compound; symmetry; system; functional; remark; energy of formation [eV]
ordered GaTe₀.₅Se₀.₅; No. 187; neutral V_Ga defect (next to 1 Ga and 3 Te), pure-element reservoirs, 32-atom supercell; vdW-DF-C09; doubtful: it includes the strain energy of another functional's geometry; 1.64
cubic ZrN; -; neutral Oᵢ defect, supercell size: 32 atoms, chemical potential limit: Zr-rich; MACE-MPA-0 (machine-learned potential); -; -0.27